Simulation summary

- Mn6InGaN2 (P4/mmm): MACE-MPA-0 (machine-learned potential) (remark: without LO-TO splitting) highest Γ-point phonon frequency 523 cm⁻¹
- Si2CGe (R3m), +3% uniaxial strain along [0001]: PBE cell volume per atom 15.3 A^3/atom
- InCuAl2O4 (P-6m2): LDA formation enthalpy -2.40 eV per atom
- TiSiC2 (R3m): PET-OMAD-S (machine-learned potential) lowest optical phonon frequency at Γ (imaginary shown as negative) 159.0 cm⁻¹
- CoPtAl2 (Fm-3m): optB88-vdW (remark: without LO-TO splitting) highest Γ-point phonon frequency 314 cm⁻¹
- W2Ti2Si3Ge (Pmm2), biaxially strained by +1% in the (010) plane: PBEsol a 3.072 Å, b-axis length 7.973 Å, c 4.828 Å, mass per unit volume 8.711 g/cc, nearest-neighbor distance averaged over all atoms 2.601 Å, shortest bond length from Ti to its first coordination sphere 2.601 Å
- Mg2CdGe3O6 (Cm): revPBE cell volume per atom 15.7 A^3/atom
- Sr2RuFeO6 (P4/mmm): HSEsol net magnetization 0.75 Bohr magnetons per atom